Calculated properties

the gas-phase reaction Zn(NEtMe)2 + HF → ZnF(NEtMe) + HNEtMe | ωB97M-V//PBE0-D3(BJ) (remark: not checked against measurements) | reaction enthalpy change, ΔH_rxn (298 K) -55.7 kJ/mol | Gibbs free energy of reaction at 298 K and 1 bar -67 kJ/mol | Gibbs free energy of reaction at 500 K and 1 bar -77 kJ/mol | Gibbs free energy of reaction at 700 K and 1 bar -86 kJ/mol
gas-phase reaction Si(NMe2)4 + NH3 → Si(NH2)(NMe2)3 + HNMe2 | CCSD(T)//PBE0-D3(BJ) (remark: not checked against measurements) | reaction enthalpy change, ΔH_rxn (298 K) 9.1 kJ/mol
the gas-phase reaction RhCl(PF3)2 + H2 → RhH(PF3)2 + HCl | r2SCAN-D4//PBE0-D3(BJ) (remark: not checked against measurements) | reaction enthalpy change, ΔH_rxn (298 K) 103.6 kJ/mol
the gas-phase reaction InMe2(NHEt) → InHMe2 + HN=CHMe | r2SCAN-D4//PBE0-D3(BJ) (remark: not checked against measurements) | reaction enthalpy change, ΔH_rxn (298 K) 109.5 kJ/mol
gas-phase reaction Se(SiMe3)2 + HF → Se(SiMe3)F + SiHMe3 | r2SCAN-D4//PBE0-D3(BJ) (remark: not checked against measurements) | reaction enthalpy change, ΔH_rxn (298 K) 188.6 kJ/mol
gas-phase reaction Sb(NEtMe)3 + NH3 → Sb(NH2)(NEtMe)2 + HNEtMe | CCSD(T)//PBE0-D3(BJ) (remark: not checked against measurements) | reaction enthalpy change, ΔH_rxn (298 K) 6.6 kJ/mol
the gas-phase reaction CH3NC(CH3)NCH2 → CH3CNCH3 + CH2N | PBE0-D3(BJ) (remark: not checked against measurements) | molar enthalpy of reaction at 298 K 306.3 kJ/mol | entropy change of the reaction at 298 K and 1 bar 177 J/(mol K)
gas-phase protolysis Si(CH3)3(N(CH3)2) + HCl → SiCl(CH3)3 + HN(CH3)2 | PW6B95-D3(BJ)//ωB97X-D3(BJ) | enthalpy change from reactants to products at 298 K -59.0 kJ/mol
gas-phase reaction cyclo[CH(CH(CH3)2)CH2CH2CH(CH3)CH2CH2] → cyclo[CH(CH3)CH2CH2CHCH2CH2] + CH3CHCH3 | CCSD(T)//PBE0-D3(BJ) (remark: not checked against measurements) | molar enthalpy of reaction at 298 K 351.1 kJ/mol
gas-phase reaction Mo(OMe)6 → MoH(OMe)5 + HCHO | PBE0-D3(BJ) (remark: not checked against measurements) | reaction enthalpy change, ΔH_rxn (298 K) 175.7 kJ/mol | ΔrS(298 K, 1 bar) 170 J/(mol K)
gas-phase reaction Al(Me-amd)I2 → AlI2 + Me-amd, Me-amd: N,N'-dimethylacetamidinate | PBE0-D3(BJ) (remark: not checked against measurements) | molar enthalpy of reaction at 298 K 480.1 kJ/mol | entropy change of the reaction at 298 K and 1 bar 188 J/(mol K)
gas-phase reaction As(OEt)3 + H2O → As(OH)(OEt)2 + EtOH | ωB97M-V//PBE0-D3(BJ) (remark: not checked against measurements) | reaction enthalpy change, ΔH_rxn (298 K) 1.0 kJ/mol | Gibbs free energy of reaction at 298 K and 1 bar -7 kJ/mol | Gibbs free energy of reaction at 500 K and 1 bar -15 kJ/mol | Gibbs free energy of reaction at 700 K and 1 bar -23 kJ/mol
gas-phase reaction InCl3 + H2S → InCl2(SH) + HCl | ωB97M(2)//PBE0-D3(BJ) (remark: not checked against measurements) | reaction enthalpy change, ΔH_rxn (298 K) 15.2 kJ/mol
gas-phase reaction Zr(nBu)Cl3 → ZrHCl3 + C4H8, C4H8: 1-butene | ωB97M-V//PBE0-D3(BJ) (remark: not checked against measurements) | reaction enthalpy change, ΔH_rxn (298 K) 133.9 kJ/mol | Gibbs free energy of reaction at 298 K and 1 bar 85 kJ/mol | Gibbs free energy of reaction at 500 K and 1 bar 49 kJ/mol | Gibbs free energy of reaction at 700 K and 1 bar 14 kJ/mol
gas-phase reaction Pt(CH3)2(cod) → Pt(CH3)2 + cod, cod: 1,5-cyclooctadiene | ωB97M(2)//PBE0-D3(BJ) (remark: not checked against measurements) | molar enthalpy of reaction at 298 K 259.9 kJ/mol
gas-phase reaction SiPh(OMe)3 + H2O → Si(OH)(OMe)3 + C6H6 | CCSD(T)//PBE0-D3(BJ) (remark: not checked against measurements) | reaction enthalpy change, ΔH_rxn (298 K) -103.8 kJ/mol
gas-phase reaction WF6 + SiH(OSiH3)3 → WHF5 + SiF(OSiH3)3, second reactant: a molecular model of a hydride; surface modeled: silica | ωB97M-V//ωB97X-D3(BJ) (remark: not checked against measurements) | enthalpy change from reactants to products at 298 K 12.9 kJ/mol | ΔG of reaction at 100 °C and 1 bar -1.0 kJ/mol | ΔG of reaction at 200 °C and 1 bar -4.1 kJ/mol | ΔG of reaction at 300 °C and 1 bar -7.2 kJ/mol | ΔG of reaction at 400 °C and 1 bar -10.1 kJ/mol
the gas-phase reaction SiH3OCH3 → SiH3O + CH3 | rev-vdW-DF2//PBE0-D3(BJ) (remark: not checked against measurements) | molar enthalpy of reaction at 298 K 381.4 kJ/mol
insertion InCl3(g) + SiCl2(g) → In(SiCl3)Cl2(g) | CCSD(T)//ωB97X-D3(BJ) | enthalpy change from reactants to products at 298 K -161.2 kJ/mol
the gas-phase reaction Si3H8 + HF → SiH2(SiH3)F + SiH4 | PBE0-D3(BJ) (remark: not checked against measurements) | reaction enthalpy change, ΔH_rxn (298 K) -92.0 kJ/mol | ΔrS(298 K, 1 bar) -1 J/(mol K)
gas-phase reaction Ti(tBu)4 → TiH(tBu)3 + Me2C=CH2 | ωB97M(2)//PBE0-D3(BJ) (remark: not checked against measurements) | reaction enthalpy change, ΔH_rxn (298 K) 98.7 kJ/mol
gas-phase reaction MgCp2 + H2O → MgCp(OH) + CpH | CCSD(T)//PBE0-D3(BJ) (remark: not checked against measurements) | reaction enthalpy change, ΔH_rxn (298 K) 35.9 kJ/mol
gas-phase reaction CoCp2 → CoCp + Cp | CCSD(T)//PBE0-D3(BJ) (remark: not checked against measurements; a large T1 diagnostic; a ground state's spin is unsure) | molar enthalpy of reaction at 298 K 419.3 kJ/mol
gas-phase reaction Si2Cl6 + H2O → SiCl3(OH) + SiHCl3 | ωB97M(2)//PBE0-D3(BJ) (remark: not checked against measurements) | reaction enthalpy change, ΔH_rxn (298 K) -113.3 kJ/mol